- NiPt₃Ag₅ (Imm2): PBEsol+DMFT largest screened d-shell local moment in the paramagnetic phase 0.535 μ_B, largest instantaneous d-electron local moment 1.038 μ_B, mass enhancement factor 1.473
- MgBeSe2 (Cm), (010) surface, 9.6 Å film: DFT (r2SCAN) computed smallest direct gap 3.339 eV
- ordered In₀.₅Ga₀.₅Se₀.₅Te₀.₅ (P3m1), isolated sheet, 2 ML: DFT (LDA) (remark: doubtful) CBM depth below vacuum 5.42 eV
- Sc₅TeSe₅ (P1̄), bromine-for-selenium substitution (site 3 of 3), 1 out of 15: hybrid DFT (HSE06) N(E) within ~0.4 eV of EF 0.370 states/eV per atom